Computed values

adsorbed CH2CHCHCH2 on Al-terminated Ni2Al3(10-11) | detailed balance with unit sticking on rev-vdW-DF2 (remark: this method missed its lab check on binding energies) | log10(k_des/s⁻¹) at 200 °C: -8.7 | log10(k_des/s⁻¹) at 300 °C: -4.0 | log10(k_des/s⁻¹) at 400 °C: -0.8
Al(C2H5)2I adsorbed on Al/Cu-terminated η2-CuAl(001) (axes b < c < a) | detailed balance with unit sticking on rev-vdW-DF2 (remark: this method missed its lab check on binding energies) | log10(k_des/s⁻¹) at 200 °C: -1.6 | log10(k_des/s⁻¹) at 300 °C: 1.8 | log10(k_des/s⁻¹) at 400 °C: 4.1
Cl adatom on Al-terminated NiAl(100) | detailed balance with unit sticking on r²SCAN+rVV10//rev-vdW-DF2 (remark: the same calculation in rev-vdW-DF2 missed its lab check on binding energies) | log10(k_des/s⁻¹) at 200 °C: -32.7 | log10(k_des/s⁻¹) at 300 °C: -24.5 | log10(k_des/s⁻¹) at 400 °C: -18.8
atomic F adsorbed on Al-terminated D023-ZrAl3(110) | detailed balance with unit sticking on optB88-vdW//rev-vdW-DF2 (remark: the same calculation in rev-vdW-DF2 missed its lab check on binding energies) | log10(k_des/s⁻¹) at 200 °C: -46.4 | log10(k_des/s⁻¹) at 300 °C: -35.7 | log10(k_des/s⁻¹) at 400 °C: -28.2
Al(Me-amd)Cl2 adsorbed on Al-terminated RuAl(100), Me-amd: N,N'-dimethylacetamidinate | detailed balance with unit sticking on rev-vdW-DF2 (remark: this method missed its lab check on binding energies) | log10(k_des/s⁻¹) at 300 °C: -0.2 | log10(k_des/s⁻¹) at 400 °C: 2.8
CH4 adsorbed on Rh(100) | detailed balance with unit sticking on optB88-vdW//rev-vdW-DF2 (remark: the same calculation in rev-vdW-DF2 missed its lab check on binding energies) | log10(k_des/s⁻¹) at 200 °C: 10.6 | log10(k_des/s⁻¹) at 300 °C: 10.8 | log10(k_des/s⁻¹) at 400 °C: 10.9
HN(CH3)2(ads) on the mixed Sc–Si termination of ScSi(010) (unit cell edges c < a < b) | detailed balance with unit sticking on rev-vdW-DF2 (remark: this method missed its lab check on binding energies) | log10(k_des/s⁻¹) at 200 °C: 4.6 | log10(k_des/s⁻¹) at 300 °C: 6.6 | log10(k_des/s⁻¹) at 400 °C: 8.0